Simulation summary

self-standing CeO$_2$(100) film of 6 cationic layers derived from the bulk Fm-3m fluorite structure, 1 O per face in a 29 Å² surface unit cell, each replaced with 2 Cl by r2SCAN+rVV10 (remark: not checked against measurements; the k-mesh can miss a band edge) -> electron affinity from the bulk CBM, averaged over both surfaces 6.84 eV
polar o-phase (Pca21) Hf$_{0.5}$Zr$_{0.5}$O$_2$ (101) film with 8 layers of metal ions and vacuum on both sides, [001] polar axis, layer-by-layer Hf/Zr ordering, peroxide-type O adsorption on both faces (3 added O per face per 37 Å²) by one-shot HSE06 on r2SCAN+rVV10 orbitals and geometries (remark: not checked against measurements; the k-mesh can miss a band edge) -> electron affinity E$_{vac}$ − E$_C$ (bulk E$_C$, surface with positive bound polarization charge) 2.22 eV, electron affinity of the P− face measured from the bulk E$_C$ 4.13 eV
10-cation-layer free-standing (110) slab of NaCl-type AlN (Fm-3m), 2×2 slab, coverage of 5 H$_2$O per 46 Å² on each face by one-shot HSE06 on r2SCAN+rVV10 orbitals and geometries (remark: not checked against measurements; some molecules are loosely bound and turn easily; sensitive to the arrangement of H; the k-mesh can miss a band edge) -> electron affinity from the bulk CBM, averaged over both surfaces -2.49 eV
slab model of the monoclinic HfO$_2$ ($\bar{1}$01) surface (P21/c, free-standing, 8 cation layers), with 3 adsorbed HCl per face in a 35 Å² surface unit cell by one-shot HSE06 on r2SCAN+rVV10 orbitals and geometries (remark: not checked against measurements; some molecules are loosely bound and turn easily; sensitive to the arrangement of H; the k-mesh can miss a band edge) -> χ (mean of both faces) 3.70 eV
a free-standing (011) film of 4 cation layers cut from polar orthorhombic (Pca21) ZrO2, polar axis c, with 3 H2O taken up on each face and 1 × (H⁺ taken off on the positive face and H⁺ added on the negative face) per 38 Å² cell by one-shot HSE06 on r2SCAN+rVV10 orbitals and geometries (remark: not checked against measurements; some molecules are loosely bound and turn easily; sensitive to the arrangement of H; the k-mesh can miss a band edge) -> electron affinity E$_{vac}$ − E$_C$ (bulk E$_C$, surface with positive bound polarization charge) 1.31 eV
a free-standing (100) film of 6 cation layers cut from rutile (P42/mnm) TiO2, 2×2 cell, with 1 × (3 O replaced by 2 N) on each face per 54 Å² cell by one-shot HSE06 on r2SCAN+rVV10 orbitals and geometries (remark: not checked against measurements; one-shot gaps come out too wide in this compound; the k-mesh can miss a band edge) -> E$_{vac}$ − E$_{CBM}$ at the surface with the higher vacuum level 4.21 eV, depth of the conduction band minimum below the lower of the two surface vacuum levels 4.17 eV, theoretical bandgap energy (counting any surface states) 3.59 eV
theta-Al$_2$O$_3$ (001) slab model (space group C2/m, 6 cation layers, no substrate), orientation given in the axes of a 11.8 × 2.9 × 5.6 Å cell, both faces clean by one-shot HSE06 on r2SCAN+rVV10 orbitals and geometries (remark: not checked against measurements; the k-mesh can miss a band edge) -> electron affinity from the bulk CBM, averaged over both surfaces 4.40 eV
a free-standing (0001) film of 4 cation layers cut from hexagonal (P-3m1) La2O3, indexed on a 3.9 × 3.9 × 6.1 Å cell, 2×2 cell, with 1 NH3 taken up on each face per 53 Å² cell by r2SCAN+rVV10 (remark: not checked against measurements; sensitive to the arrangement of H; the k-mesh can miss a band edge) -> electron affinity from the bulk CBM, averaged over both surfaces 0.32 eV